Calculated properties

Task: estimate the BEEF-vdW result for Cd2HgS2Se [P1].
Answer: conduction-band effective mass 0.24 mₑ

Q: What does SCAN+rVV10 give for AsSb$_3$STe$_5$ [R3m]?
A: The conduction-band effective mass is 0.10 mₑ.

Task: estimate the HSE06 result for ZnSiPBi [I2$_1$2$_1$2$_1$].
Answer: conduction-band effective mass 0.08 mₑ

Q: What does r²SCAN give for AgGa$_2$AsSe$_2$ [I$\bar{4}$m2]?
A: The conduction-band effective mass is 0.06 mₑ.